stepped silicon (001)-(2×1) surface, nonrebonded SB edge structure, all other surface sites capped by H, reaction NH3(g) → NH2* + H* (dissociative adsorption) at two neighbouring atoms of a step's edge (bare Si and bare Si), 4.73 nm² supercell by r²SCAN+rVV10 -> transition-state interatomic distance of the N–Si bond made in the reaction 1.84 Å, transition-state interatomic distance of the H–Si bond made in the reaction 1.83 Å, TS bond length of the N–H bond that is cleaved 1.40 Å, lower bound on the imaginary frequency of the transition state 1296 cm⁻¹